According to r²SCAN with HSE06 band edges, Au at an interstitial site (Auᵢ) in low quartz (silicon dioxide) (under the most favourable growth conditions for the dopant, Δμ_Au = 0 eV relative to the elemental phase) (remark: a lower state may be missing; the defect may not keep this charge in a larger cell; an unsure finite-size correction; not checked against measurements) has a formation energy at the VBM for charge state +3 of 0.01 eV.

According to r2SCAN meta-GGA, H interstitial defect in amorphous InGaZnO₄ (168-atom model no. 8) (remark: a learned potential made the glass; not checked against measurements; the RPA puts such levels lower in energy; the trap may ionise in a larger cell) has a CTL (+1/-1) depth from the CBM, most stable site at each charge of -0.83 eV.

According to r2SCAN meta-GGA, a defect pair of N at an interstitial site and N at an interstitial site (Nᵢ–Nᵢ) in monoclinic hafnium dioxide (defect charge +2, O site with CN = 3, host d(O–Hf) = 2.04–2.14 Å) (remark: such values missed their lab check, which had only other elements; the frozen core may make Hf's shifts 10 to 20% too large) has an initial-state contribution to the Hf 4f XPS binding-energy shift from the pristine crystal, averaged over 2 atoms 2.6 Å from the defect centre of 0.36 eV, a Hf 4f initial-state CLS (binding-energy scale, perfect-crystal reference) of one atom at a distance of 2.7 Å from the defect centre of 0.68 eV and a Hf 4f initial-state CLS (binding-energy scale, perfect-crystal reference) of one atom at a distance of 3.2 Å from the defect centre of 0.68 eV.

According to rev-vdW-DF2, the reaction CH2CH* + O* → CH2C* + OH* on Ru(0001) (remark: not checked against measurements) has a reaction energy with each species adsorbed separately of 0.21 eV.